Calculated properties

crystal & space group & case & method & remark & initial-state Sr 3d BE shift vs. the perfect crystal (avg. of 8 atoms, 3.4 Å from defect center) [eV] & ΔEB(Ti 2p) w.r.t. perfect bulk (initial-state approx., 1 atom, 4.0 Å from defect center) [eV] \\
\hline
tetragonal SrTiO3 & I4/mcm & Au on Ti's site, charge +1 & r2SCAN & such values missed their lab check, which had only other elements & -0.01 & 0.08 \\